First-principles data

amorphous gallium zinc oxide with an atomic Ga:Zn ratio of 5:1, Ga atom (bonded to 5 O; to 4 O without the defect; 3.48 Å from the defect) at an O vacancy (charge +2; the missing O was bonded to 3 Ga; nearest metals Ga at 1.8 Å, Ga at 1.9 Å, Ga at 2.6 Å, Ga at 3.2 Å and Ga at 3.3 Å) by LAK on r2SCAN geometries (remark: such values missed their lab check; a learned potential made the glass; includes a lasting rearrangement of the glass) -> C_Q (e²qQ/h) of ⁷¹Ga -15.5 MHz
amorphous In-Ga-Zn-O (In:Ga:Zn = 1:4:1), Ga atom (bonded to 5 O; 3.36 Å from the defect) at an O vacancy holding one H (charge -1; as H on metal; the missing O was bonded to 1 In, 2 Ga and 1 Zn; nearest metals Ga at 1.7 Å, Zn at 2.1 Å, In at 2.3 Å, Ga at 2.6 Å and Ga at 3.4 Å) by LAK on r2SCAN geometries (remark: such values missed their lab check; a learned potential made the glass; metals trap two of the electrons, and in HSE06 such forms are almost never as stable as charge +1; includes a lasting rearrangement of the glass) -> C_Q (e²qQ/h) of ⁷¹Ga 11.7 MHz
amorphous Ga2O3, Ga atom (with a share of the trapped electrons; neighbours O at 1.89, 2.02, 2.10 and 2.10 Å; nearest metal Ga at 2.54 Å; 1.51 Å from the defect) at an O vacancy holding one H (charge -1; as H on metal; the missing O was bonded to 3 Ga; nearest metals Ga at 1.4 Å, Ga at 1.5 Å, Ga at 2.6 Å, Ga at 2.8 Å and Ga at 3.4 Å) by r²SCAN (remark: such values missed their lab check; a learned potential made the glass; the structure isn't a minimum in HSE06; metals trap two of the electrons) -> C_Q (e²qQ/h) of ⁷¹Ga -20.7 MHz, η_Q 0.44
amorphous gallium zinc oxide with an atomic Ga:Zn ratio of 1:1, Ga atom (bonded to 4 O at 1.80 to 1.88 Å) (the lower in coupling of 2 such), quenched sample no. 7, free of defects by r²SCAN (remark: such values missed their lab check; a learned potential made the glass) -> C_Q (e²qQ/h) of ⁷¹Ga -19.3 MHz, η_Q 0.75